Simulation summary

Q: What does PBE+U give for Ag3MnF6 (R-3)?
A: The total magnetic moment per atom is 0.4 μ_B/atom.

Task: estimate the PBE result for Sr₃TiRuO₇ (strontium titanium ruthenium oxide) (I4mm, #107) (same cell size and shape as Sr₃HfRuO₇) (remark: doubtful).
Answer: total magnetic moment per atom 0.2 μ_B/atom

Task: estimate the PBE+U result for Gd₃In₂As₄ (gadolinium indium arsenide) (Pnnm, #58).
Answer: total magnetic moment per atom 0.0 μ_B/atom

Task: estimate the BLYP result for cubic perovskite potassium manganese fluoride (Pm3̄m, #221) ((001) in-plane biaxial strain of -2%).
Answer: total magnetic moment per atom 0.0 μ_B/atom

Q: What does r2SCAN give for YMn₄Cu₃O₁₂ (yttrium manganese copper oxide) (Im3̄, #204)?
A: The total magnetic moment per atom is 0.8 μ_B/atom.
As measured, YMn4Cu3O12 (Im-3) has a saturation moment per atom of 0.47 μB.

Task: estimate the r2SCAN result for Ni4N (Pm-3m).
Answer: total magnetic moment per atom 0.4 μ_B/atom

Task: estimate the LDA result for the Pd-Fe compound Pd₃Fe (Pm3̄m, #221) (same cell size and shape as Ni₃Fe).
Answer: total magnetic moment per atom 0.9 μ_B/atom
In experiments on unstrained Pd3Fe (Cu3Au type, Pm-3m), the saturation moment per atom is 1 μB (approximate value).

Task: estimate the PBEsol result for TaMnB4 (Pmmm).
Answer: total magnetic moment per atom 0.0 μ_B/atom

Q: What does PBEsol give for BaMn₂P₂ (barium manganese phosphide) (I4/mmm, #139) (remark: not the ground state)?
A: The total magnetic moment per atom is 0.0 μ_B/atom.

Task: estimate the PBE result for SrCaCo2O4 (I4/mmm).
Answer: total magnetic moment per atom 0.5 μ_B/atom

Task: estimate the PBE result for the Co-Cu-Al compound Co₄Cu₃Al₇ (P3m1, #156) (under uniaxial strain of -1.6% in the [112̄0] direction).
Answer: total magnetic moment per atom 0.2 μ_B/atom

Q: What does revPBE give for YRu₃Si₂ (yttrium ruthenium silicide) (P6/mmm, #191) (same cell size and shape as YRu₃Al₂)?
A: The total magnetic moment per atom is 0.0 μ_B/atom.

Q: What does PBE give for BaVO₂S (Pmm2, #25) (under uniaxial strain of +2.25% in the [010] direction)?
A: The total magnetic moment per atom is 0.2 μ_B/atom.

Q: What does revTPSS give for BiRuV₂O₆ (bismuth ruthenium vanadium oxide) (R3, #146) (remark: not the ground state)?
A: The total magnetic moment per atom is 0.0 μ_B/atom.

Task: estimate the AM05 result for CuVSSe (Pmm2, #25) ((001) in-plane biaxial strain of -0.5%).
Answer: total magnetic moment per atom 0.5 μ_B/atom

Task: estimate the optB88-vdW result for FePS₃ (iron phosphorus trisulfide) (C2/m, #12) ((001) in-plane biaxial strain of -1.2%) (remark: not the ground state).
Answer: total magnetic moment per atom 0.0 μ_B/atom

Task: estimate the PBEsol result for the Mn-Fe-Co compound MnFe₆Co (P4/mmm, #123) ((001) in-plane biaxial strain of -1%).
Answer: total magnetic moment per atom 2.0 μ_B/atom

Q: What does PBE give for CoV₂C₂ (cobalt vanadium carbide) (Pnnm, #58)?
A: The total magnetic moment per atom is 0.0 μ_B/atom.

Q: What does PBE0 give for GdPtSb (gadolinium platinum antimonide) (F4̄3m, #216)?
A: The total magnetic moment per atom is 2.3 μ_B/atom.

Q: What does r2SCAN give for Sr4MnRe2O12 (R3m)?
A: The total magnetic moment per atom is 0.3 μ_B/atom.

Q: What does PBE give for fcc cobalt (at 10 GPa)?
A: The total magnetic moment per atom is 1.6 μ_B/atom.
As measured, Co (close-packed cubic, Fm-3m) at ambient pressure has a saturation moment per atom of 1.7 μB.

Task: estimate the LDA result for L21 MnPd₂Ge ((001) in-plane biaxial strain of +3%).
Answer: total magnetic moment per atom 1.0 μ_B/atom
As measured, unstrained MnPd2Ge (L2_1, Fm-3m) has a saturation moment per atom of 0.8 μB (additional phase present).

Q: What does rev-vdW-DF2 give for Mn₂Ge₂Se₃Te (Pm, #6)?
A: The total magnetic moment per atom is 1.2 μ_B/atom.

Task: estimate the PBEsol result for VNb2TaO8 (Cmm2).
Answer: total magnetic moment per atom 0.3 μ_B/atom